Simulation summary

With r²SCAN, we obtain for ScHfSb in P6_3/mmc (without spin polarization) a ΔE_f of -0.42 eV per atom.
With r²SCAN, we obtain for Pd6InBi11 in Pmm2 a ΔE_f of -0.22 eV per atom.
With GGA-PBEsol, we obtain for KMo4O6 in P4/mbm a mean atomic volume of 12.0 A^3/atom.
With r²SCAN, we obtain for KBa3Hf2NbO10 in Amm2 a compression modulus of 115 GPa.
Calculations on ZnAlPS in Pmn21 with r²SCAN yield a ΔE_f of -0.87 eV per atom.
With r²SCAN, we obtain for magnesium silicofluoride in Fm-3m a shear modulus of 53 GPa and an E-modulus of 134 GPa.
Calculations on Rb3AsSe4(001) surface in Pnma (slab: large) with the study of adsorption in HSE06+D4 (starting from r2SCAN's structures) yield an E_ads(H) from HSE06+D4 of 0.61 eV.
Calculations on Na3Li3Sb2 in P-3m1 with r2SCAN+rVV10 yield a magnetic moment of 0.00 μ_B/atom.
With r²SCAN, we obtain for ilmenite sodium metaniobate a high-frequency dielectric constant ε_∞ of 3.74, a lowest optical phonon frequency at Γ of 166 cm-1 and a wavenumber of the highest vibrational mode at the Brillouin zone center with TO–LO splitting of 812 cm-1.
Calculations on ilmenite-type MgGeO3 in R-3 with r2SCAN+rVV10 yield a shear modulus of 110 GPa and an E-modulus of 277 GPa.
With r2SCAN+rVV10, we obtain for AgGa15O16F16 in P2 a calculated band gap of 0.98 eV.
Calculations on TlIn4Al5F30 in P-1 with HSE yield a calculated band gap of 6.04 eV.